Calculated properties

LaPd$_2$Ga [R$\bar{3}$m] by SevenNet-l3i5 (machine-learned potential) → C44 17.74 GPa, Poisson's ratio (Voigt–Reuss–Hill average) 0.397, v$_L$ (polycrystal) 3.845 km/s, v$_t$ (polycrystal) 1.589 km/s, θ$_D$ from the mean sound velocity 193.8 K
BaMg$_6$Zn$_4$ [P$\bar{6}$m2] by r²SCAN+SOC → D(E) averaged from about 0.4 eV below to about 0.4 eV above E$_F$ 0.385 states/eV per atom
HfPd2Ag [P4/mmm], Sc substituting for Hf, 1 in 8 by HSE06 → substitution energy E$_{sub}$ -0.6 eV
Hf$_2$TiSiC$_4$ (11$\bar{2}$0) surface [P3m1], 8.5 Å thick by HSE06 → conduction band minimum below the vacuum level 2.5 eV
PtS$_2$Cl$_2$ [C2/m], 2D slab, 1-layer by vdW-DF2 → VBM depth below vacuum 7.0 eV
Ga4BAs5 [R3m], neutral B vacancy, 40-atom cell, from the pure elements by LDA (remark: doubtful: it includes the strain energy of another functional's geometry) → formation enthalpy 0.2 eV
Sc$_5$GeTe$_5$ (100) surface [C2/m], 18.1 Å thick by SG4 → work function Φ 3.9 eV
Mg$_2$Pd$_4$Sn$_3$ [C2/m] by r²SCAN → minimum nearest-neighbour distance 2.708 Å
Zr$_2$TiGe$_2$ [P4/mbm] by HSE06 → D(E) averaged from about 0.2 eV below to about 0.2 eV above E$_F$ 0.621 states/eV per atom
VNbO$_4$ (001) surface [I4$_1$/a], 12.6 Å thick by PBEsol+U (remark: doubtful) → maximum atom-resolved spin moment 1.866 Bohr magnetons
In$_6$Al$_2$P$_5$As$_3$ [P1], Si replacing Al (Si$_\text{Al}$) (next to 2 As and 2 P), 1 of 4 replaced by r²SCAN+rVV10 → computed largest energy gap near the Fermi level 0.889 eV, computed gap between the highest occupied and lowest unoccupied levels 0.000 eV
Mg2Zn2SeTe3 [Pm], Bi substituting for Se, 1 in 4 by r²SCAN+D3(BJ) → substitution energy E$_{sub}$ 2.6 eV
Ba$_3$Ru$_2$BiO$_9$ [P$\bar{3}$m1], N replacing O (N$_\text{O}$) (next to 1 Ru), 1 of 18 replaced by SevenNet-0 (machine-learned potential) → substitution energy E$_{sub}$ 3.0 eV
HfH$_2$Se$_2$ (010) surface [C2/m], 11.4 Å thick by HSE06 → VBM depth below vacuum 6.2 eV
MnFeGa [I4mm], neutral Mn-on-Ga antisite, 27-atom cell by PBEsol (remark: doubtful) → maximum atom-resolved spin moment 2.576 Bohr magnetons
MgPtAs (110) surface [F$\bar{4}$3m], 12.8 Å thick by r²SCAN → surface formation energy 0.9 J/m2